time-dependent r2SCAN run on TcIrPtBe in P4mm finished: energy of the dominant peak in the electron energy-loss spectrum from time-dependent DFT = 29.4 eV
DFT (PBEsol) run on tetragonal BaNbO2N in P4mm finished: optical dielectric constant = 6.24, frequency of the softest optical mode at the Brillouin-zone center = 130 cm-1, highest zone-centre vibrational frequency including the LO shift = 879 cm-1, birefringence Δn at zero frequency = 3.88, frequency of the softest polar mode = 130 cm-1
hybrid DFT (HSE06) run on monoclinic KIn(OH)4 in C2 finished: calculated lowest direct bandgap = 5.23 eV
an independent-particle absorption spectrum (r2SCAN+rVV10, shifted to HSE06's gap) run on tetragonal CuCdSbSe4 in I-4 finished: theoretical maximum solar cell efficiency for a film 100 nm thick = 23.8 %, Δn(589 nm) = 0.462, n at 589 nm = 2.56, calculated optical absorption edge minus bandgap = 0.02 eV
DFT (r2SCAN) run on tetragonal Mg2IrH2 in I4/mmm finished: ΔEf = -0.34 eV per atom
hybrid DFT (HSE06) run on tetragonal CsAuF4 in I-4m2 finished: calculated band-gap energy = 4.96 eV
r2SCAN+rVV10 run on rhombohedral NaSnS2 in R-3m finished: magnetic moment per atom = 0.00 μ_B/atom
hybrid DFT (HSE06) run on rhombohedral PbTeO3 in R3m finished: calculated lowest direct bandgap = 2.76 eV, calculated density = 6.18 g/cm3, energy relative to competing phases = 47 meV per atom; vs experiment: PbTeO3 (monoclinic): density = 7.282 g/cm³ (X-ray density)
r2SCAN, from the optical spectrum run on tetragonal Ba5Cu42P10 in P4/mmm finished: free-carrier plasma energy = 4.40 eV
DFT (LDA) run on orthorhombic Na3NiGe3 in Cmcm finished: calculated density = 3.90 g/cm3, DOS at the Fermi level = 0.25 per eV per atom
r2SCAN+rVV10 run on rhombohedral BaPbSb in R-3m finished: magnetic moment per atom = 0.00 μ_B/atom
PET-OMAD, anharmonic (SCPH), at 300 K (on a structure that the potential relaxed and DFT didn't) run on tetragonal TlBiF4 in P4/mmm, temperature: 300 finished: SCPH atomic volume at 300 K using a machine learning interatomic potential = 17.84 Å³ per atom
r2SCAN+rVV10 run on monoclinic RbFeS2 in C2/c finished: ΔEf = -1.05 eV per atom
strained cells' levels (r2SCAN, without spin-orbit coupling) run on rhombohedral LaAlH6 in R-3, temperature: 300, bands: hse06, carriers: holes, doping: 19 finished: hole deformation potential = 1.2 eV
optB86b-vdW run on tetragonal K2CdI2F2 in I4/mmm finished: magnetic moment per atom = 0.00 μ_B/atom
r2SCAN+rVV10 run on rhombohedral HgIn2NbF6 in R-3 finished: minimum ħω_p over polarizations = 0.93 eV, solar absorptance of a flat surface = 45 %, quasi-static Q_LSPR (−ε1/ε2) at 633 nm = 1.68, reflectance at 633 nm = 58 %